Simulation summary

Within TASK on r2SCAN geometries, substitutionally W-doped MgZnO<sub>2</sub> (Pmc21, 12.5% of Mg sites, 2.6×10²¹ cm⁻³) (ordered alloy, periodically repeated neutral dopants, lattice constants fixed at the undoped r2SCAN values, no SOC) (remark: not checked against measurements; the host is distorted throughout the cell) is found to have a calculated ε̄_d(maj) − E<sub>V</sub> of the in-gap W d level, majority spin of 2.53 eV, a calculated E<sub>min</sub>(W d, majority spin, gap) − E<sub>VBM</sub> of 2.42 eV, a calculated top of the majority-spin-channel W d defect band in the gap, referenced to the VBM of 2.70 eV, an occupancy of the majority-spin in-gap W d level of 100 % and a W contribution to the W d level within the band gap, majority-spin channel of 69 %.